Relaxed structures from a DFT study of an Al vacancy near the interface of SiO2 on the polar faces of Al0.25Ga0.75N

They can include metastable forms and reference structures, such as a clean host or a free molecule. Learned potentials proposed many of the starting structures, and made any amorphous part.

A periodic cell (Al19Ga59H6N75O73Si33, charge +2, net moment 1 μB), relaxed in r2SCAN:
265
Lattice="11.4786 0 0 -0.4415 11.4701 0 0.8757 -0.6175 24.9292" pbc="T T T"
N 2.278 8.824 0.437
N 8.466 7.179 0.46
N 4.609 11.058 0.565
N 9.377 4.152 0.664
N 6.219 4.891 0.728
N 3.267 5.72 0.721
N 0.134 6.45 0.672
N 5.402 7.925 0.659
N 1.04 3.371 0.793
N 10.727 9.562 0.818
N 7.765 10.32 0.832
N 1.867 0.413 0.852
N 10.354 1.137 0.936
N 7.221 1.905 0.879
N 4.128 2.687 0.94
Ga 11.158 4.675 1.228
Ga 8.007 5.415 1.207
Ga 1.885 7.025 1.236
Ga 10.256 7.713 1.18
Ga 4.079 9.295 1.172
Al 1.026 10.065 1.228
Ga 6.775 0.08 1.319
Ga 3.731 0.839 1.278
Al 5.003 6.174 1.348
Ga 7.191 8.516 1.274
Al 0.586 1.649 1.434
Ga 9.006 2.403 1.406
Ga 2.777 3.96 1.392
Al 9.465 10.852 1.414
Ga 5.898 3.172 1.482
N 11.198 4.641 3.165
N 8.016 5.473 3.206
N 10.227 7.721 3.167
N 7.118 8.504 3.233
N 4.084 9.22 3.184
N 1.07 9.98 3.158
N 6.762 0.099 3.288
N 3.715 0.845 3.271
N 0.625 1.632 3.311
N 2.803 3.98 3.339
N 4.989 6.22 3.261
N 1.907 6.993 3.312
N 9.431 10.793 3.303
N 8.981 2.444 3.4
N 5.903 3.209 3.407
Ga 1.943 0.308 3.847
Ga 9.426 4.285 3.819
Ga 0.067 6.424 3.78
Al 5.394 7.992 3.841
Al 2.354 8.765 3.807
Ga 10.768 9.481 3.817
Ga 10.328 1.119 3.892
Ga 7.2 1.88 3.932
Ga 4.119 2.639 3.922
Ga 1.033 3.421 3.907
Al 6.315 4.982 3.892
Al 3.24 5.739 3.854
Ga 8.465 7.254 3.864
Ga 7.64 10.28 3.889
Ga 4.56 11.011 3.884
N 9.739 4.863 5.694
N 3.442 5.547 5.748
N 10.922 6.081 5.671
N 2.457 9.008 5.706
N 1.941 0.307 5.812
N 6.381 4.963 5.807
N 8.392 7.361 5.828
N 5.375 8.024 5.771
N 10.774 9.435 5.791
N 10.355 1.062 5.851
N 7.181 1.832 5.889
N 4.152 2.609 5.877
N 1.052 3.375 5.867
N 7.611 10.344 5.865
N 4.6 11.001 5.869
Ga 9.435 10.698 6.444
Al 6.734 0.07 6.486
Ga 3.702 0.809 6.482
Ga 0.65 1.569 6.49
Ga 8.921 2.041 6.545
Ga 5.911 3.197 6.498
Ga 2.82 3.876 6.488
Ga 8.082 5.59 6.509
Ga 5.069 6.26 6.532
Ga 10.168 7.721 6.46
Ga 7.104 8.569 6.509
Al 4.169 9.263 6.476
Ga 1.008 10.017 6.482
Al 11.338 4.549 6.593
N 6.768 0.103 8.382
N 3.683 0.858 8.439
N 0.672 1.546 8.431
N 8.998 2.364 8.374
N 5.881 3.216 8.45
N 2.831 3.871 8.409
N 11.223 4.603 8.413
N 10.271 7.747 8.404
N 4.185 9.216 8.374
N 1.061 10.071 8.429
N 9.451 10.743 8.382
N 8.059 5.435 8.454
N 5.086 6.233 8.51
N 7.121 8.486 8.476
N 1.921 6.906 8.742
Ga 2.392 8.767 8.945
Ga 10.35 1.059 9.015
Al 4.141 2.637 8.97
Ga 9.419 4.154 9.032
Ga 0.082 6.431 8.956
Ga 7.667 10.277 9.03
Al 1.98 0.336 9.085
Ga 7.197 1.895 9.061
Ga 1.082 3.332 9.108
Ga 3.329 5.615 9.073
Ga 8.5 7.243 9.124
Ga 10.786 9.515 9.114
Ga 4.57 11.028 9.061
Al 6.343 4.936 9.153
Al 5.422 8 9.189
N 4.107 2.708 10.801
N 10.32 1.099 10.901
N 9.443 4.079 10.933
N 0.133 6.471 10.921
N 2.387 8.717 10.882
N 7.714 10.283 10.938
N 2.014 0.374 11.022
N 7.276 1.904 10.991
N 1.02 3.279 11.032
Al 1.914 6.944 10.987
N 4.556 11.014 11.039
N 6.339 4.919 11.106
N 3.246 5.677 11.059
N 8.536 7.238 11.052
N 10.844 9.568 11.109
N 5.35 8.069 11.166
Ga 11.209 4.627 11.539
Ga 6.812 0.1 11.55
Ga 3.83 0.989 11.562
Al 0.576 1.505 11.602
Al 9.039 2.348 11.585
Ga 5.838 3.073 11.613
Ga 9.445 10.816 11.605
Ga 2.781 3.878 11.698
Ga 8.172 5.399 11.67
Ga 7.219 8.535 11.71
Al 3.955 9.333 11.702
Ga 1.208 10.041 11.652
Ga 4.993 6.204 11.84
Ga 10.323 7.742 11.764
O 5.093 1.961 13.047
O 2.665 9.787 13.128
O 11.733 0.898 13.203
H 2.802 3.745 13.219
O 6.976 -0.062 13.314
O 9.352 2.119 13.268
O 11.434 5.134 13.262
H 10.491 7.848 13.289
O 8.754 5.266 13.365
O 7.543 8.905 13.47
O 5.03 6.023 13.653
O 9.106 11.018 13.752
Si 10.324 1.061 13.996
Si 7.511 10.394 14.073
Si 10.122 5.245 14.206
O 3.319 7.721 14.587
Si 5.239 2.281 14.663
O 6.42 3.422 14.748
Si 3.018 9.296 14.701
O 4.403 10.084 14.895
Si 4.158 6.373 14.971
O 3.766 2.737 15.144
O 10.218 3.99 15.201
O 3.008 5.246 15.234
O 10.141 6.559 15.177
O 10.659 1.451 15.521
O 5.656 1.034 15.584
O 6.924 10.461 15.585
O 1.192 3.228 15.688
Si 2.72 3.764 15.833
O 1.909 9.547 15.838
O 7.79 5.606 15.856
Si 5.381 10.927 15.874
Si 11.112 2.946 16.033
Si 7.148 4.096 16.051
O 5.05 6.612 16.338
Si 8.972 6.686 16.287
O 8.666 8.283 16.501
O 10.94 9.675 16.644
O 8.172 3.039 16.721
O 5.942 4.298 17.116
Si 0.979 9.405 17.18
Si 9.492 9.41 17.35
O 3.011 3.804 17.395
O 4.865 10.574 17.352
O 10.646 3.085 17.584
O 8.629 10.759 17.62
Si 5.6 5.787 17.663
O 9.486 6.189 17.738
O 1.076 7.941 17.912
Si 9.084 2.984 18.076
O 1.447 10.544 18.253
O 6.939 6.302 18.468
O 4.409 5.653 18.734
Si 3.148 4.631 18.757
O 9.891 8.921 18.847
Si 5.372 -0.438 18.905
O 8.893 1.602 18.864
Si 8.441 5.795 18.918
Si 8.48 0.052 18.95
O 1.84 5.556 18.97
O 6.903 -0.049 19.142
O 4.488 0.911 19.117
O 8.586 4.182 19.062
Si 1.388 7.078 19.276
Si 1.687 -0.352 19.773
O 3.398 3.455 19.822
O 4.457 9.747 19.793
O 2.095 1.201 19.964
O 2.604 7.835 20.021
Si 3.579 1.874 20.075
Si 9.957 9.854 20.185
O 11.192 10.886 20.194
O 8.906 6.515 20.282
O 11.584 6.893 20.272
O 8.655 10.791 20.262
Si 3.272 9.132 20.713
O 2.154 10.297 20.831
Si 10.192 7.14 21.045
O 10.05 8.73 21.326
O 4.324 1.908 21.509
O 5.789 -0.245 22.052
O 3.645 8.685 22.243
Si 5.239 1.161 22.577
O 10.107 6.463 22.556
O 6.138 8.637 23.139
O 5.324 4.172 23.24
O 1.54 7.315 23.207
O 11.469 4.257 23.283
O 2.729 4.699 23.338
O 6.434 1.928 23.376
O 10.167 1.9 23.372
O 8.761 4.105 23.361
O 7.383 6.249 23.366
O 1.535 0.875 23.488
O 4.66 6.605 23.521
Si 2.686 8.376 23.525
Ga 6.012 10.376 23.484
O 8.194 -0.552 23.57
Ga 1.164 5.581 23.624
Si 8.939 6.745 23.643
O 8.711 8.332 23.551
O 10.332 10.345 23.629
O 4.128 0.631 23.724
Ga 7.002 3.709 23.697
O 1.977 9.85 23.69
Si 10.182 3.449 23.769
Si 4.18 5.075 23.831
Si 6.134 7.231 23.804
Ga 11.268 0.593 23.859
Si 2.707 -0.061 24.014
Si 8.852 9.857 23.983
H 1.971 2.71 24.698
H 11.539 9.049 24.727
H 8.077 1.267 24.78
H 5.111 2.111 24.855

A periodic cell (Al19Ga59H6N75O73Si33, charge +3), relaxed in r2SCAN:
265
Lattice="11.4786 0 0 -0.4415 11.4701 0 0.8757 -0.6175 24.9292" pbc="T T T"
N 2.28 8.822 0.43
N 8.469 7.182 0.46
N 4.611 11.058 0.578
N 9.379 4.153 0.666
N 6.223 4.897 0.731
N 3.272 5.716 0.717
N 0.137 6.447 0.667
N 5.403 7.927 0.659
N 1.044 3.369 0.802
N 10.732 9.56 0.824
N 7.767 10.322 0.834
N 1.874 0.406 0.854
N 10.358 1.135 0.942
N 7.223 1.906 0.883
N 4.126 2.685 0.94
Ga 11.162 4.675 1.236
Ga 8.015 5.42 1.218
Ga 10.262 7.71 1.185
Ga 4.075 9.289 1.186
Al 1.032 10.055 1.244
Ga 6.78 0.08 1.336
Ga 3.732 0.837 1.297
Ga 1.885 7.023 1.25
Ga 7.194 8.516 1.279
Al 0.592 1.645 1.44
Ga 9.012 2.404 1.414
Ga 2.777 3.966 1.408
Al 5 6.18 1.36
Al 9.469 10.848 1.42
Ga 5.898 3.173 1.482
N 11.202 4.638 3.172
N 8.019 5.472 3.212
N 10.234 7.716 3.171
N 7.127 8.505 3.235
N 4.087 9.219 3.19
N 1.077 9.973 3.171
N 6.766 0.099 3.297
N 3.718 0.846 3.282
N 0.63 1.626 3.318
N 4.992 6.222 3.266
N 1.911 6.989 3.29
N 9.435 10.791 3.308
N 8.986 2.443 3.406
N 5.905 3.211 3.407
N 2.808 3.982 3.35
Ga 9.432 4.285 3.828
Ga 0.082 6.424 3.785
Al 5.401 7.994 3.845
Ga 10.773 9.476 3.825
Ga 1.948 0.296 3.859
Ga 10.333 1.116 3.899
Ga 7.203 1.882 3.937
Ga 4.121 2.644 3.931
Ga 1.038 3.418 3.915
Al 6.314 4.984 3.899
Al 3.242 5.749 3.905
Ga 8.472 7.254 3.869
Al 2.362 8.75 3.86
Ga 7.646 10.279 3.898
Ga 4.561 11.005 3.897
N 9.744 4.862 5.702
N 10.929 6.08 5.676
N 2.453 8.942 5.729
N 1.945 0.298 5.822
N 6.388 4.964 5.813
N 3.396 5.601 5.774
N 8.4 7.362 5.835
N 5.387 8.03 5.77
N 10.779 9.436 5.799
N 10.361 1.061 5.858
N 7.186 1.835 5.894
N 4.155 2.613 5.885
N 1.06 3.368 5.875
N 7.62 10.345 5.873
N 4.607 11.008 5.876
Ga 9.445 10.695 6.448
Al 6.74 0.069 6.49
Ga 3.704 0.807 6.486
Ga 0.655 1.566 6.497
Ga 8.927 2.044 6.546
Ga 5.914 3.202 6.5
Ga 2.829 3.927 6.472
Ga 8.084 5.592 6.509
Ga 5.029 6.26 6.509
Ga 10.179 7.721 6.458
Ga 7.104 8.569 6.508
Al 4.136 9.248 6.459
Ga 1.042 9.97 6.47
Al 11.351 4.552 6.594
N 6.776 0.103 8.388
N 3.686 0.856 8.445
N 0.674 1.542 8.439
N 9.005 2.363 8.379
N 2.836 3.868 8.408
N 11.231 4.603 8.42
N 10.278 7.746 8.414
N 4.191 9.217 8.372
N 1.063 10.066 8.433
N 9.457 10.741 8.391
N 5.885 3.214 8.455
N 8.065 5.435 8.458
N 5.092 6.234 8.506
N 7.128 8.488 8.479
N 1.926 6.9 8.791
Ga 2.402 8.767 8.936
Ga 10.352 1.058 9.02
Al 4.145 2.634 8.964
Ga 9.422 4.152 9.029
Ga 3.338 5.617 9.042
Ga 0.085 6.428 8.963
Ga 7.671 10.277 9.032
Al 1.983 0.33 9.085
Ga 7.202 1.894 9.061
Ga 1.091 3.328 9.098
Al 6.345 4.937 9.145
Ga 8.5 7.243 9.118
Ga 10.793 9.514 9.112
Ga 4.576 11.023 9.055
Al 5.426 8.001 9.179
N 4.103 2.712 10.806
N 10.322 1.098 10.908
N 9.45 4.077 10.934
N 0.124 6.475 10.943
N 2.39 8.724 10.883
N 7.716 10.285 10.943
N 2.014 0.375 11.026
N 7.279 1.906 10.993
N 1.024 3.279 11.036
Al 1.912 6.953 10.97
N 4.561 11.016 11.037
N 6.34 4.917 11.104
N 3.248 5.681 11.057
N 8.529 7.237 11.054
N 10.845 9.566 11.131
N 5.354 8.071 11.164
Ga 11.211 4.626 11.544
Ga 6.813 0.101 11.55
Ga 3.831 0.983 11.561
Al 0.577 1.499 11.607
Al 9.04 2.346 11.592
Ga 5.844 3.072 11.611
Ga 9.441 10.819 11.618
Ga 2.784 3.887 11.658
Ga 8.169 5.397 11.662
Ga 10.314 7.737 11.739
Ga 7.216 8.542 11.711
Al 3.961 9.336 11.697
Ga 1.217 10.044 11.662
Ga 5.005 6.214 11.831
O 5.093 1.954 13.037
O 2.662 9.795 13.124
O 11.738 0.903 13.212
H 2.776 3.838 13.21
O 6.977 -0.058 13.315
O 9.361 2.131 13.276
O 11.442 5.098 13.275
H 10.426 7.827 13.294
O 8.765 5.242 13.355
O 7.552 8.91 13.472
O 5.028 6.024 13.644
O 9.106 11.026 13.757
Si 10.327 1.067 14.002
Si 7.511 10.4 14.078
Si 10.13 5.226 14.208
O 3.31 7.718 14.57
Si 5.233 2.274 14.652
O 6.413 3.414 14.745
Si 3.013 9.294 14.695
O 4.403 10.073 14.886
Si 4.149 6.376 14.959
O 3.747 2.742 15.101
O 10.133 6.569 15.147
O 10.213 4.005 15.238
O 2.996 5.241 15.198
O 10.658 1.457 15.528
O 5.627 1.03 15.585
O 6.917 10.468 15.587
O 1.188 3.231 15.701
Si 2.716 3.764 15.821
O 7.789 5.604 15.829
O 1.902 9.543 15.829
Si 5.37 10.921 15.872
Si 7.147 4.092 16.044
Si 11.11 2.945 16.053
O 5.032 6.605 16.331
Si 8.96 6.693 16.269
O 8.66 8.288 16.48
O 10.932 9.672 16.634
O 8.171 3.039 16.717
O 5.945 4.303 17.11
Si 0.972 9.402 17.171
Si 9.485 9.412 17.341
O 4.848 10.56 17.346
O 3.042 3.822 17.375
O 10.643 3.08 17.601
O 8.624 10.764 17.613
Si 5.601 5.79 17.657
O 9.485 6.189 17.713
O 1.071 7.939 17.904
Si 9.075 2.983 18.08
O 1.442 10.541 18.242
O 6.945 6.315 18.446
Si 3.153 4.639 18.748
O 4.419 5.657 18.738
O 9.874 8.915 18.837
Si 5.36 -0.434 18.893
Si 8.47 0.052 18.943
O 8.88 1.603 18.868
Si 8.444 5.801 18.904
O 1.844 5.561 18.953
O 6.891 -0.043 19.124
O 4.476 0.917 19.094
O 8.577 4.189 19.054
Si 1.386 7.08 19.269
Si 1.669 -0.355 19.759
O 3.389 3.454 19.805
O 4.451 9.77 19.813
O 2.074 1.2 19.938
Si 3.555 1.87 20.046
O 2.605 7.838 20.014
Si 9.941 9.85 20.175
O 11.173 10.885 20.173
O 8.912 6.517 20.268
O 11.586 6.893 20.267
O 8.636 10.783 20.255
Si 3.256 9.137 20.713
O 2.135 10.3 20.824
Si 10.194 7.14 21.04
O 10.046 8.731 21.319
O 4.287 1.882 21.49
O 5.859 -0.213 22.058
O 3.638 8.702 22.247
Si 5.21 1.166 22.562
O 10.107 6.467 22.553
O 6.12 8.638 23.139
O 5.327 4.158 23.235
O 1.549 7.303 23.196
O 6.397 1.966 23.348
O 8.775 4.106 23.349
O 11.475 4.25 23.277
O 2.732 4.682 23.336
O 10.163 1.895 23.383
O 7.386 6.242 23.369
O 1.541 0.881 23.5
O 4.679 6.58 23.502
O 8.695 8.335 23.547
Si 2.676 8.378 23.527
Ga 6.008 10.37 23.522
O 8.188 -0.548 23.574
Ga 1.169 5.573 23.627
Si 8.944 6.751 23.644
O 10.329 10.347 23.628
O 4.135 0.587 23.7
Ga 7.024 3.767 23.705
O 1.953 9.844 23.686
Si 10.192 3.446 23.772
Si 4.175 5.066 23.84
Si 6.139 7.23 23.808
Ga 11.272 0.592 23.863
Si 2.7 -0.075 24.019
Si 8.85 9.859 23.987
H 1.975 2.711 24.707
H 11.548 9.048 24.733
H 8.097 1.263 24.785
H 5.093 2.112 24.855

A periodic cell (Al19Ga59H6N75O73Si33, charge +4, net moment 1 μB), relaxed in r2SCAN:
265
Lattice="11.4786 0 0 -0.4415 11.4701 0 0.8757 -0.6175 24.9292" pbc="T T T"
N 2.3 8.87 0.431
N 8.459 7.178 0.465
N 4.61 11.089 0.573
N 9.351 4.153 0.702
N 3.282 5.728 0.734
N 5.398 7.93 0.692
N 1.035 3.404 0.849
N 6.209 4.912 0.763
N 0.143 6.474 0.836
N 10.732 9.597 0.806
N 7.764 10.325 0.836
N 1.869 0.443 0.859
N 10.353 1.151 0.921
N 7.196 1.916 0.866
N 4.108 2.727 0.971
Ga 10.213 7.777 1.119
Ga 11.113 4.649 1.241
Ga 7.992 5.42 1.236
Ga 1.969 7.085 1.168
Ga 4.102 9.332 1.174
Al 1.033 10.101 1.214
Ga 6.776 0.093 1.316
Ga 3.733 0.868 1.271
Ga 7.188 8.526 1.276
Al 0.576 1.662 1.432
Ga 8.981 2.383 1.391
Ga 2.773 4.002 1.449
Al 4.996 6.186 1.392
Al 9.458 10.878 1.403
Ga 5.892 3.185 1.493
Ga 0.144 6.516 3.249
N 10.217 7.776 3.171
N 4.107 9.25 3.198
N 1.073 10.015 3.154
N 6.768 0.102 3.29
N 3.716 0.876 3.279
N 0.613 1.664 3.312
N 11.149 4.689 3.283
N 8.004 5.466 3.258
N 4.947 6.23 3.337
N 1.965 7.064 3.252
N 7.135 8.492 3.255
N 9.428 10.812 3.297
N 8.957 2.418 3.352
N 5.894 3.222 3.422
N 2.788 4.042 3.418
Ga 1.943 0.347 3.835
Al 2.373 8.823 3.795
Ga 10.774 9.534 3.804
Ga 10.31 1.139 3.894
Ga 7.191 1.88 3.946
Ga 4.115 2.664 3.929
Ga 1.018 3.44 3.922
Ga 9.358 4.222 3.888
Al 6.285 4.988 3.929
Al 3.19 5.802 3.933
Ga 8.484 7.236 3.857
Al 5.401 8.006 3.855
Ga 7.645 10.285 3.883
Ga 4.57 11.042 3.886
N 2.485 9.039 5.701
N 1.95 0.339 5.807
N 6.295 4.986 5.843
N 8.506 7.236 5.84
N 5.4 8.014 5.797
N 10.786 9.53 5.783
N 10.32 1.127 5.852
N 7.174 1.839 5.897
N 4.122 2.651 5.886
N 1.008 3.403 5.873
N 9.414 4.21 5.861
N 7.625 10.306 5.868
N 4.62 11.023 5.878
N 3.115 5.841 6.011
Ga 9.407 10.83 6.446
Al 6.775 0.091 6.488
Ga 3.716 0.824 6.48
Ga 0.623 1.549 6.481
Ga 8.934 2.353 6.459
Ga 5.902 3.184 6.51
Ga 2.769 3.823 6.525
Ga 8.064 5.456 6.541
Ga 7.138 8.53 6.511
Al 4.201 9.287 6.468
Ga 1.042 10.055 6.467
Al 11.084 4.301 6.575
Ga 5.06 6.274 6.605
Ga 10.037 8.019 6.57
N 2.015 6.39 6.659
N 2.027 6.582 7.924
N 6.797 0.088 8.387
N 3.7 0.855 8.438
N 0.67 1.555 8.422
N 9.002 2.362 8.375
N 2.84 3.853 8.425
N 11.199 4.62 8.352
N 10.314 7.771 8.403
N 4.221 9.204 8.376
N 1.082 10.084 8.425
N 9.473 10.742 8.379
N 5.896 3.208 8.461
N 8.071 5.426 8.483
N 7.163 8.467 8.473
N 5.133 6.229 8.56
Ga 0.109 6.421 8.887
Ga 10.326 1.077 9.012
Al 4.171 2.622 8.988
Ga 2.478 8.979 9.026
Ga 7.696 10.271 9.041
Al 1.991 0.383 9.101
Ga 7.235 1.886 9.063
Ga 1.071 3.336 9.112
Ga 9.405 4.126 9.07
Ga 3.411 5.571 9.096
Ga 4.617 11.063 9.076
Al 6.376 4.91 9.19
Ga 8.514 7.212 9.153
Al 5.469 7.992 9.223
Ga 10.807 9.56 9.157
N 4.123 2.708 10.808
N 0.221 6.464 10.773
N 10.332 1.09 10.898
N 2.391 8.639 10.862
N 7.74 10.267 10.943
N 2.039 0.371 11.028
N 7.289 1.893 11.001
N 1.024 3.274 11.025
N 9.468 4.076 10.952
N 3.234 5.698 11.018
N 4.564 10.999 11.039
N 6.361 4.905 11.126
N 8.586 7.226 11.066
N 10.868 9.573 11.115
N 5.38 8.061 11.178
Al 1.904 6.912 11.275
Ga 11.228 4.647 11.538
Ga 6.837 0.087 11.561
Ga 3.862 0.994 11.61
Al 0.576 1.496 11.611
Al 9.057 2.338 11.601
Ga 5.858 3.057 11.64
Ga 9.459 10.822 11.648
Ga 2.788 3.855 11.701
Ga 8.198 5.386 11.708
Ga 7.262 8.527 11.732
Al 3.99 9.318 11.718
Ga 1.208 10.058 11.695
Ga 5.028 6.192 11.848
Ga 10.38 7.722 11.753
O 5.08 1.911 13.04
O 2.642 9.749 13.086
O 11.733 0.833 13.191
H 2.842 3.805 13.213
O 11.467 5.239 13.221
H 10.695 7.807 13.248
O 6.971 -0.119 13.316
O 9.369 2.082 13.272
O 8.786 5.243 13.379
O 7.572 8.865 13.487
O 5.011 5.974 13.641
O 9.106 10.989 13.756
Si 10.335 1.029 14.014
Si 7.511 10.354 14.096
Si 10.174 5.253 14.204
O 3.297 7.684 14.487
Si 5.235 2.256 14.666
O 6.423 3.391 14.71
Si 3.003 9.257 14.687
O 4.385 10.052 14.853
Si 4.138 6.347 14.959
O 3.765 2.729 15.124
O 10.259 3.97 15.158
O 2.988 5.229 15.23
O 10.157 6.557 15.179
O 10.675 1.427 15.526
O 5.641 0.998 15.569
O 6.896 10.418 15.592
O 1.201 3.192 15.682
Si 2.718 3.741 15.835
O 7.786 5.606 15.826
O 1.906 9.5 15.824
Si 5.351 10.891 15.867
Si 11.116 2.935 16.029
Si 7.146 4.097 16.013
O 5.021 6.628 16.314
Si 8.973 6.677 16.271
O 8.663 8.274 16.48
O 10.942 9.654 16.625
O 8.163 3.042 16.691
O 5.917 4.306 17.052
Si 0.972 9.379 17.177
Si 9.494 9.394 17.332
O 4.801 10.543 17.331
O 3.014 3.777 17.393
O 10.632 3.081 17.571
Si 5.585 5.785 17.634
O 8.642 10.752 17.591
O 9.473 6.179 17.727
O 1.071 7.916 17.906
Si 9.066 2.978 18.053
O 1.445 10.522 18.244
O 6.922 6.291 18.442
Si 3.142 4.614 18.749
O 4.397 5.643 18.707
O 8.862 1.593 18.833
O 9.89 8.909 18.833
Si 5.354 -0.462 18.885
Si 8.471 0.039 18.914
Si 8.422 5.783 18.899
O 8.562 4.17 19.044
O 1.827 5.531 18.967
O 6.895 -0.097 19.083
O 4.493 0.897 19.122
Si 1.376 7.052 19.268
Si 1.679 -0.368 19.762
O 3.397 3.445 19.82
O 4.447 9.73 19.79
O 2.096 1.182 19.963
O 2.593 7.805 20.021
Si 3.578 1.863 20.068
Si 9.943 9.847 20.166
O 8.643 10.787 20.235
O 11.184 10.873 20.189
O 8.886 6.498 20.271
O 11.575 6.882 20.274
Si 3.255 9.112 20.694
O 2.137 10.273 20.826
Si 10.171 7.135 21.022
O 10.02 8.723 21.315
O 4.316 1.913 21.512
O 5.78 -0.23 22.058
O 3.622 8.663 22.235
O 10.095 6.457 22.547
Si 5.242 1.183 22.577
O 5.314 4.162 23.244
O 6.114 8.65 23.19
O 1.507 7.345 23.315
O 6.445 1.939 23.386
O 10.164 1.925 23.389
O 8.76 4.142 23.406
O 11.476 4.284 23.394
O 2.716 4.71 23.397
O 7.363 6.249 23.381
O 1.536 0.918 23.511
O 4.652 6.605 23.547
Si 2.683 8.412 23.525
Ga 6.017 10.399 23.477
O 8.2 -0.545 23.573
Ga 1.168 5.604 23.644
Si 8.926 6.733 23.628
O 8.704 8.324 23.567
O 10.335 10.347 23.632
O 4.138 0.666 23.746
Ga 6.997 3.719 23.701
O 1.982 9.885 23.696
Ga 11.265 0.6 23.836
Si 10.169 3.463 23.804
Si 4.188 5.073 23.842
Si 6.125 7.235 23.827
Si 2.714 -0.023 24.015
Si 8.852 9.855 23.976
H 11.541 9.106 24.715
H 8.028 1.278 24.767
H 1.974 2.762 24.751
H 5.066 2.168 24.883
